Simulation summary

r2SCAN+rVV10 gives a Pca2_1 HfO2 (010) slab in vacuum (6 cation layers) (polar axis [001], NH3-covered surfaces (1 NH3/26 Å² each)) (remark: not checked against measurements) a (d_1,2 − d_bulk)/d_bulk for cation planes numbered from the surface (mean over both sides of the slab) of -2.9 %, a (d_2,3 − d_bulk)/d_bulk for cation planes numbered from the surface (mean over both sides of the slab) of 0.2 % and a (d_3,4 − d_bulk)/d_bulk for cation planes numbered from the surface (mean over both sides of the slab) of -0.6 %.